When olivine-type LiCdPO₄ (uniaxially strained by -2.25% along [100]) is calculated with PET-OMAD-S (machine-learned potential), the energy relative to the unstrained cell is 1.329 meV/atom and the uniaxial stress, positive in tension is -1.674 GPa. We ran PET-OMAD-S (machine-learned potential) on Pt2Pb7Sn (Cm) (-0.5% biaxial strain in the (001) plane) and found that its energy relative to the unstrained cell is 0.290 meV/atom and its mean in-plane stress, positive in tension is -0.362 GPa. We ran DFT-PBE on brookite titania (-1.5% strain along the [010] axis, no transverse cell relaxation) and found that its energy relative to the unstrained cell is 2.482 meV/atom and its uniaxial stress, positive in tension is -4.336 GPa. We ran Stillinger-Weber (force field) on HgZn7Se4S4 (Pm) (-1% biaxial strain in the (001) plane) and found that its energy relative to the unstrained cell is 1.969 meV/atom and its mean in-plane stress, positive in tension is -1.448 GPa. We ran DFT-r2SCAN on Ge₃Si (P3m1) (uniaxially strained by +3.6% along [112̄0]) and found that its energy relative to the unstrained cell is 12.71 meV/atom and its uniaxial stress, positive in tension is 4.809 GPa. When TiNi2In (Fm-3m) (-0.75% biaxial strain in the (001) plane) is calculated with MACE-MPA-0 (machine-learned potential), the energy relative to the unstrained cell is 0.415 meV/atom and the mean in-plane stress, positive in tension is -0.599 GPa. We ran PBE+D3(BJ) on Sb2SeTe2 (R3m) (+0.5% uniaxial strain along [1-100]) and found that its energy relative to the unstrained cell is 0.123 meV/atom and its uniaxial stress, positive in tension is 0.293 GPa. When WMoAl₁₀ (P312) (under biaxial strain of +1% in the (0001) plane) is calculated with MACE-MPA-0 (machine-learned potential), the energy relative to the unstrained cell is 2.510 meV/atom and the mean in-plane stress, positive in tension is 2.591 GPa. We ran Stillinger-Weber (force field) on Zn₂SeTe (R3m) (+2% strain along the [0001] axis, no transverse cell relaxation) and found that its energy relative to the unstrained cell is 3.741 meV/atom and its uniaxial stress, positive in tension is 2.312 GPa. We ran PET-OMAD-S (machine-learned potential) on Hf2ZrTiO8 (I-42m) (+1% uniaxial strain along [110]) and found that its energy relative to the unstrained cell is -0.241 meV/atom and its uniaxial stress, positive in tension is -0.445 GPa. When MgGeN2 (P3m1) (+1% biaxial strain in the (0001) plane) is calculated with PET-MAD-S 1.6 (machine-learned potential), the energy relative to the unstrained cell is 2.423 meV/atom and the mean in-plane stress, positive in tension is 3.183 GPa. When TaVCSi (R3m) (under biaxial strain of +2.25% in the (0001) plane) is calculated with MACE-MPA-0 (machine-learned potential), the energy relative to the unstrained cell is 10.31 meV/atom and the mean in-plane stress, positive in tension is 5.636 GPa.